formula & space group & system & theory & remark & result & measured \\
\hline
Mg$_2$Co$_3$Ga & No. 166 & - & SevenNet-l3i5 (machine-learned potential) & - & elastic constant C44 36.87 GPa; Poisson's ratio (Hill average) 0.329; longitudinal speed of sound in a polycrystal 5.206 km/s; transverse speed of sound in a polycrystal 2.627 km/s; elastic Debye temperature 363.6 K & - \\
WTiO$_4$ & No. 109 & - & PET-MAD-S 1.6 (machine-learned potential) & - & elastic constant C44 119.5 GPa; Poisson's ratio (Hill average) 0.325; longitudinal speed of sound in a polycrystal 7.144 km/s; transverse speed of sound in a polycrystal 3.635 km/s; elastic Debye temperature 547.4 K & - \\
NbCrSi$_3$C$_5$ & No. 156 & - & SevenNet-l3i5 (machine-learned potential) & - & elastic constant C44 47.81 GPa; Poisson's ratio (Hill average) 0.324; longitudinal speed of sound in a polycrystal 8.027 km/s; transverse speed of sound in a polycrystal 4.095 km/s; elastic Debye temperature 608.4 K & - \\
CdPtF$_6$ & No. 163 & - & MACE-MPA-0 (machine-learned potential) & - & elastic constant C44 24.53 GPa; Poisson's ratio (Hill average) 0.307; longitudinal speed of sound in a polycrystal 2.968 km/s; transverse speed of sound in a polycrystal 1.567 km/s; elastic Debye temperature 213.5 K & - \\
Ta$_4$RhAl & No. 97 & - & MACE-MPA-0 (machine-learned potential) & - & elastic constant C44 52.73 GPa; Poisson's ratio (Hill average) 0.386; longitudinal speed of sound in a polycrystal 4.723 km/s; transverse speed of sound in a polycrystal 2.036 km/s; elastic Debye temperature 264.8 K & - \\
ZrCu6Al & P4/mmm & on the lattice of ZrPt6Al & MACE-MPA-0 (machine-learned potential) & - & elastic constant C44 26.41 GPa; Poisson's ratio (Hill average) 0.347 & - \\
BaMoSbO6 & P312 & - & PET-OMat-S (machine-learned potential) & - & elastic constant C44 32.24 GPa; Poisson's ratio (Hill average) 0.335; longitudinal speed of sound in a polycrystal 4.966 km/s; transverse speed of sound in a polycrystal 2.472 km/s; elastic Debye temperature 325.8 K & - \\
RuCoCu$_2$Al$_6$ & No. 156 & - & PET-OMat-S (machine-learned potential) & - & elastic constant C44 69.22 GPa; Poisson's ratio (Hill average) 0.262; longitudinal speed of sound in a polycrystal 6.529 km/s; transverse speed of sound in a polycrystal 3.705 km/s; elastic Debye temperature 499.5 K & - \\
GaCuSO & R3m & - & DFT-PBEsol & - & elastic constant C44 6.00 GPa; Poisson's ratio (Hill average) 0.415 & - \\
LiMgNiPb & No. 216 & - & DFT-r2SCAN & - & elastic constant C44 59.72 GPa; Poisson's ratio (Hill average) 0.257; longitudinal speed of sound in a polycrystal 4.024 km/s; transverse speed of sound in a polycrystal 2.300 km/s; elastic Debye temperature 300.1 K & - \\
Rb$_2$NaP & No. 194 & - & SevenNet-0 (machine-learned potential) & - & elastic constant C44 9.30 GPa; Poisson's ratio (Hill average) 0.306; longitudinal speed of sound in a polycrystal 2.931 km/s; transverse speed of sound in a polycrystal 1.550 km/s; elastic Debye temperature 158.0 K & - \\
ScGaB$_2$O$_6$ & No. 148 & - & PET-OMat-S (machine-learned potential) & - & elastic constant C44 77.45 GPa; Poisson's ratio (Hill average) 0.272; longitudinal speed of sound in a polycrystal 8.539 km/s; transverse speed of sound in a polycrystal 4.778 km/s; elastic Debye temperature 745.1 K & - \\
InAs & No. 186 & in the unit cell of InSb & PET-OMat-S+D3(BJ) (machine-learned potential) & - & elastic constant C44 19.38 GPa; Poisson's ratio (Hill average) 0.059; longitudinal speed of sound in a polycrystal 3.201 km/s; transverse speed of sound in a polycrystal 2.191 km/s; elastic Debye temperature 216.9 K & unstrained InAs (F-43m): Poisson's ratio = 0.28 (polycrystal), longitudinal speed of sound = 4.28 km/s, transverse speed of sound = 2.35 km/s, Debye temperature = 249 K (bulk value) \\
ordered InAs$_{0.2}$Sb$_{0.8}$ & No. 160 & - & PET-MAD-S 1.6 (machine-learned potential) & - & elastic constant C44 19.34 GPa; Poisson's ratio (Hill average) 0.294; Vickers hardness (empirical estimate) 3.289 GPa; longitudinal speed of sound in a polycrystal 3.648 km/s; transverse speed of sound in a polycrystal 1.970 km/s; elastic Debye temperature 202.8 K & - \\
Ti$_2$IrRhCo$_2$Al$_2$ & No. 115 & - & PET-OMat-S (machine-learned potential) & - & elastic constant C44 105.4 GPa; Poisson's ratio (Hill average) 0.326; longitudinal speed of sound in a polycrystal 5.755 km/s; transverse speed of sound in a polycrystal 2.928 km/s; elastic Debye temperature 409.8 K & - \\
Ni2AgCu2In & P3m1 & - & SevenNet-0 (machine-learned potential) & - & elastic constant C44 20.39 GPa; Poisson's ratio (Hill average) 0.425; longitudinal speed of sound in a polycrystal 4.083 km/s; transverse speed of sound in a polycrystal 1.472 km/s; elastic Debye temperature 207.6 K & - \\
Rh2Ni & P-3m1 & - & PET-OMat-S (machine-learned potential) & - & elastic constant C44 108.5 GPa; Poisson's ratio (Hill average) 0.271; longitudinal speed of sound in a polycrystal 5.862 km/s; transverse speed of sound in a polycrystal 3.287 km/s; elastic Debye temperature 461.8 K & - \\
HfZr$_5$O$_6$ & No. 189 & - & DFT-r2SCAN & - & elastic constant C44 138.9 GPa; Poisson's ratio (Hill average) 0.245; longitudinal speed of sound in a polycrystal 6.975 km/s; transverse speed of sound in a polycrystal 4.051 km/s; elastic Debye temperature 571.8 K & - \\
Hf$_5$Cr$_2$N$_3$ & No. 166 & - & PET-OMat-S (machine-learned potential) & - & elastic constant C44 67.73 GPa; Poisson's ratio (Hill average) 0.276; longitudinal speed of sound in a polycrystal 4.701 km/s; transverse speed of sound in a polycrystal 2.615 km/s; elastic Debye temperature 353.6 K & - \\
Pb5C2Ge3 & R3m & - & PET-OMAD-S (machine-learned potential) & - & elastic constant C44 15.50 GPa; Poisson's ratio (Hill average) 0.343; longitudinal speed of sound in a polycrystal 2.980 km/s; transverse speed of sound in a polycrystal 1.457 km/s; elastic Debye temperature 164.4 K & - \\
MgSc$_2$SiO$_6$ & No. 148 & - & SevenNet-0 (machine-learned potential) & - & elastic constant C44 76.17 GPa; Poisson's ratio (Hill average) 0.274; longitudinal speed of sound in a polycrystal 8.507 km/s; transverse speed of sound in a polycrystal 4.746 km/s; elastic Debye temperature 724.8 K & - \\
Y$_3$Co$_7$Ir$_2$ & No. 166 & - & SevenNet-0 (machine-learned potential) & doubtful: the cell is unstable against strain in DFT & elastic constant C44 35.70 GPa; Poisson's ratio (Hill average) 0.391; longitudinal speed of sound in a polycrystal 4.085 km/s; transverse speed of sound in a polycrystal 1.731 km/s; elastic Debye temperature 236.8 K & - \\
Rb$_5$RhTeO$_2$ & No. 123 & - & SevenNet-l3i5+D3(BJ) (machine-learned potential) & - & elastic constant C44 6.27 GPa; Poisson's ratio (Hill average) 0.301; longitudinal speed of sound in a polycrystal 2.811 km/s; transverse speed of sound in a polycrystal 1.499 km/s; elastic Debye temperature 155.2 K & - \\
Zr$_6$NiSe$_2$ & No. 189 & - & SevenNet-l3i5 (machine-learned potential) & - & elastic constant C44 50.13 GPa; Poisson's ratio (Hill average) 0.323; longitudinal speed of sound in a polycrystal 4.580 km/s; transverse speed of sound in a polycrystal 2.344 km/s; elastic Debye temperature 290.1 K & - \\